First-principles data

| compound | system | theory | calculated thin-slab band gap with surface states for the starting surface [eV] | highest occupied orbital energy E_HOMO of the unreacted slab (vacuum level at zero) [eV] | slab LUMO energy relative to vacuum before the reaction step [eV] | calculated electronic gap of the thin slab model with its surface states following the reaction and release of any volatile product [eV] | position of the slab's highest filled level on the vacuum scale following the reaction and release of any volatile product [eV] | vacuum-referenced LUMO level of the slab after the step and desorption of any gaseous product [eV] |
|---|---|---|---|---|---|---|---|---|
| α-quartz SiO2(10-10) with 7.6 vicinal silanols per nm² | reaction O-H* + Si2Cl6 → O-Si(SiCl3)Cl2* + HCl (first ligand exchange; SiCl3 = trichlorosilyl), cell area 1.31 nm² | HSE06-D3(BJ)//r2SCAN+rVV10 | 7.55 | -9.41 | -1.87 | 6.83 | -8.48 | -1.65 |